DFT results

1. amorphous In-Zn oxide (In:Zn = 2:1), In atom (bonded to 6 O; 2.59 Å from the defect) at interstitial H (charge +1; as a hydroxyl; nearest metals In at 2.6 Å, In at 2.6 Å, Zn at 2.7 Å, Zn at 2.8 Å and Zn at 3.0 Å): r2SCAN (remark: such values missed their lab check, which had only other elements; a learned potential made the glass; includes a lasting rearrangement of the glass; the sign means little, as η is near 1) quadrupole coupling C_Q of ¹¹⁵In -155 MHz, field-gradient asymmetry η 0.93